| compound | system | theory | remark | result |
|---|---|---|---|---|
| Rh(111) (clean) | band of the Co-C stretch of C bonded to Co, O and three Rh (mixed with the symmetric Rh-C stretch of C bonded to Co, O and three Rh; the higher in wavenumber of 2 such; one mode per cell) at the reacting site after the step CoCp(CO)2 → Co(C5H5)(CO)* + CO*, cell area 1.0 nm² | PBEsol | such values missed their lab check in r2SCAN+rVV10; the product may have lower forms | harmonic vibrational frequency 530 cm^-1 |
| amorphous In-Ga-Zn oxide (In:Ga:Zn = 2:3:1) | O atom (bonded to 1 In and 2 Ga at 1.84 to 2.08 Å), defect-free, quenched sample 7 | LAK on r2SCAN geometries | such values missed their lab check; a learned potential made the glass | nuclear quadrupole coupling constant C_Q of ¹⁷O 4.87 MHz |